Simulation summary

## V2NbGa2 [P4/mbm]
r²SCAN+SOC results
density of states within about 0.2 eV of the Fermi level: 0.475 states/eV per atom

## La4SbS7 [P-4m2], on the lattice of La4AsS7
GAM results
density of states within about 0.4 eV of the Fermi level: 0.242 states/eV per atom

## Cr4Cu2CN [Pmm2], +1.5% uniaxial strain along [001]
HSE06 hybrid DFT results
remark: doubtful: the run may have ended in a false, metastable or unconverged electronic or spin state
largest spin moment on one atom: 0.065 μB

## rhombohedral Y2ScTiO6 (yttrium scandium titanium oxide) [R-3, #148]
LDA+U results
remark: doubtful
hole mass (harmonic mean over directions): 4.891 m_e

## trigonal AcMnTeO6 [P312, #149]
LAK results
spin polarisation near the Fermi level: 100 %
largest spin moment on one atom: 3.788 μB

## tetragonal intermetallic Ca2MgCu4Ga3 [P-4m2, #115]
PET-OMat-S (machine-learned potential) results
bulk modulus: 62 GPa

## Ga2Al3AsSb4 [Cm], +2% uniaxial strain along [010], other dimensions held
r2SCAN meta-GGA results
remark: doubtful
electron effective mass: 0.08 electron masses

## AgCS3 [R-3c]
MACE-MPA-0 (machine-learned potential) results
remark: doubtful: it relaxed to a cell whose proportions differ from the given one's by over 8%
bulk modulus: 44 GPa

## orthorhombic intermetallic Pt5Cu2Al7 [Cmmm, #65]
PET-OMat-S (machine-learned potential) results
formation energy: -0.8 eV per atom

## monoclinic C8H19AlCl2N2 [P2_1, #4]
rVV10 results
remark: doubtful
hole mass (harmonic mean over directions): 5.699 m_e

## LaSn2BiO6 [R-3], +1.5% uniaxial strain along [11-20]
r2SCAN meta-GGA results
energy relative to the unstrained cell: 0.567 meV/atom
uniaxial stress, positive in tension: 0.845 GPa

## tetragonal intermetallic RuNiAl2 [P4/mmm, #123]
optB86b-vdW results
volume: 13 Å³ per atom